DFT results

- cubic strontium titanium oxide [Pm-3m, No. 221], Er replacing Sr: DD-RSH-CAM r_min(Er–O), charge state q = +1 2.34 Å, Er off-site displacement, q = +1 0.39 Å